Computed values

compound, method, remark, result
glassy Sn₀.₅₂Si₀.₂₆Zr₀.₁₄Ga₀.₀₈O₁.₉₆, r²SCAN with HSE06's shift, a learned potential made the glass, calculated Tauc optical gap 3.35 eV; index of refraction at 633 nm 1.931
amorphous Si75Mg25 oxynitride with 27% N, r²SCAN, a learned potential made the glass, ε(0) 6.85
"glassy SiAlOxNy (Si:Al = 72:28, O:N = 80:20)", r²SCAN, a learned potential made the glass, ε(0) 5.60
glassy Al₀.₇₄Y₀.₁₅Ti₀.₁₁O₁.₅₅₅, r²SCAN+rVV10, a learned potential made the glass, mass per unit volume 3.681 g/cc; elastic modulus (E) 141 GPa; average coordination number of the cations 5.09; average bond length 1.930 Å; formation energy -3.34 eV atom⁻¹
glassy Hf₀.₅₁La₀.₃₇Ti₀.₁₂O₁.₈₁₅, r²SCAN+rVV10, a learned potential made the glass, mass per unit volume 7.495 g/cc; elastic modulus (E) 113 GPa; average coordination number of the cations 6.47; average bond length 2.245 Å; formation energy -3.73 eV atom⁻¹
glassy Ge₂₃In₁₅Te₆₂, r²SCAN, a learned potential made the glass, ε(0) 25.9
"glassy SiAlOxNy (Si:Al = 66:34, O:N = 67:33)", r²SCAN+rVV10, a learned potential made the glass, mass per unit volume 2.813 g/cc; elastic modulus (E) 141 GPa; average coordination number of the cations 4.07; average bond length 1.727 Å; formation energy -2.32 eV atom⁻¹
glassy Hf₀.₅₄La₀.₂₄Zr₀.₁₂Si₀.₁O₁.₈₈, r²SCAN with HSE06's shift, a learned potential made the glass, calculated Tauc optical gap 5.44 eV; index of refraction at 633 nm 2.038
amorphous Nb43Ta30Ti27 oxide, r²SCAN+rVV10, a learned potential made the glass, mass per unit volume 5.185 g/cc; elastic modulus (E) 80.8 GPa; average coordination number of the cations 5.53; average bond length 1.946 Å; formation energy -3.00 eV atom⁻¹
glassy As₃₉S₃₃Sb₂₈, r²SCAN+rVV10, a learned potential made the glass, mass per unit volume 4.494 g/cc; elastic modulus (E) 24.2 GPa; mean number of nearest neighbours 2.71; average bond length 2.523 Å; formation energy -0.0262 eV atom⁻¹
glassy Al₀.₆₂Lu₀.₃₈O₁.₅, r²SCAN with HSE06's shift, a learned potential made the glass, calculated Tauc optical gap 5.46 eV; index of refraction at 633 nm 1.791
amorphous Hf72Ti28 oxide, r²SCAN+rVV10, a learned potential made the glass, mass per unit volume 8.090 g/cc; elastic modulus (E) 145 GPa; average coordination number of the cations 6.29; average bond length 2.069 Å; formation energy -3.61 eV atom⁻¹
amorphous Al65Si19La16 oxide, r²SCAN with HSE06's shift, a learned potential made the glass, index of refraction at 633 nm 1.715
amorphous C56H26B10N8 at 2.918 g/cm³, r²SCAN+rVV10, a learned potential made the glass, elastic modulus (E) 580 GPa; mean number of nearest neighbours 3.78; average bond length 1.510 Å; formation energy 0.301 eV atom⁻¹; pressure (p) 35 GPa
a-PbO-Nb2O5-HfO2-Bi2O3 (molar ratio 54.5:16.4:24.2:4.8), r²SCAN+rVV10, a learned potential made the glass, mass per unit volume 7.691 g/cc; elastic modulus (E) 54.4 GPa; average coordination number of the cations 5.59; average bond length 2.257 Å; formation energy -2.42 eV atom⁻¹
glassy Hf₀.₇₈Y₀.₁₅Zr₀.₀₇O₁.₉₂₅, r²SCAN with HSE06's shift, a learned potential made the glass, calculated Tauc optical gap 5.42 eV; index of refraction at 633 nm 2.053
amorphous Sb40Ge8Te52, r²SCAN+rVV10, a learned potential made the glass, mass per unit volume 5.856 g/cc; elastic modulus (E) 22.8 GPa; mean number of nearest neighbours 2.76; average bond length 2.872 Å; formation energy 0.0253 eV atom⁻¹
"glassy SiMgOxNy (Si:Mg = 92:8, O:N = 95:5)", r²SCAN, a learned potential made the glass, ε(0) 4.54
amorphous Al56Si30P14 oxide, r²SCAN+rVV10, a learned potential made the glass, mass per unit volume 2.623 g/cc; elastic modulus (E) 91.1 GPa; average coordination number of the cations 4.21; average bond length 1.710 Å; formation energy -2.98 eV atom⁻¹
glassy Ge₁₄Sb₉Se₆₀.₈Te₁₆.₂, a learned potential, -, density (d) 4.599 g/cc; number density 30.85 atoms/nm³; mean number of nearest neighbours per atom 2.421
glassy Ta₀.₅Pb₀.₃₁Hf₀.₁₉O₁.₉₄, r²SCAN, a learned potential made the glass, ε(0) 19.1
amorphous Al29Pb25Te46 oxide, r²SCAN+rVV10, a learned potential made the glass, mass per unit volume 5.678 g/cc; elastic modulus (E) 43.3 GPa; average coordination number of the cations 4.34; average bond length 2.068 Å; formation energy -1.74 eV atom⁻¹
glassy Ti₀.₅Hf₀.₃₃Al₀.₁₇O₁.₉₁₅, r²SCAN+rVV10, a learned potential made the glass, mass per unit volume 5.915 g/cc; elastic modulus (E) 146 GPa; average coordination number of the cations 5.84; average bond length 1.991 Å; formation energy -3.42 eV atom⁻¹
"glassy B–N–H (51 at.% B, 21 at.% N and 28 at.% H, 2.017 g/cm3)", r²SCAN with HSE06's shift, a learned potential made the glass; this method failed a lab check: refractive index, index of refraction at 633 nm 2.406
glassy Si₀.₅₈Na₀.₂₉Mg₀.₁₃O₁.₄₃₅, r²SCAN+rVV10, a learned potential made the glass, mass per unit volume 2.379 g/cc; elastic modulus (E) 55.5 GPa; average coordination number of the cations 4.38; average bond length 1.956 Å; formation energy -2.83 eV atom⁻¹
glassy Hf₀.₆₁Si₀.₃₉O₂, r²SCAN, a learned potential made the glass, ε(0) 12.3
glassy Hf₀.₈₃Ta₀.₁₇O₂.₀₈₅, r²SCAN with HSE06's shift, a learned potential made the glass, calculated Tauc optical gap 5.07 eV; index of refraction at 633 nm 2.092
amorphous Si51Al49 oxynitride with 33% N, r²SCAN with HSE06's shift, a learned potential made the glass, calculated Tauc optical gap 5.39 eV; index of refraction at 633 nm 1.765
"glassy LaAlOxNy (La:Al = 51:49, O:N = 53:47)", r²SCAN with HSE06's shift, a learned potential made the glass, calculated Tauc optical gap 3.48 eV; index of refraction at 633 nm 2.201
glassy Al₀.₆₁Mg₀.₁₇Ge₀.₁₄Si₀.₀₈O₁.₅₂₅, r²SCAN, a learned potential made the glass, ε(0) 8.49
amorphous Si53Mg24La23 oxynitride with 53% N, r²SCAN, a learned potential made the glass, ε(0) 14.6
amorphous Zr79Ti13Cu8, r²SCAN, a learned potential made the glass, mass per unit volume 6.406 g/cc; mean number of nearest neighbours 12.2; average bond length 3.126 Å; formation energy 0.0994 eV atom⁻¹